an O vacancy with 2 N in place of 2 O beside it near the interface of amorphous HfO2 on amorphous In2O3, 0.6 Å into the amorphous In2O3 from interface 1 by r2SCAN (remark: one site in one model; one charge is only metastable; the glass itself may hold the carrier; a nearby site is lower; a lower state of another sort isn't counted; includes a wider rearrangement of the stack; an unsure charge correction; the same calculation in HSE06 missed its lab check) -> thermodynamic transition level ε(+5/+4) relative to the valence band maximum of amorphous In$_2$O$_3$ 1.88 eV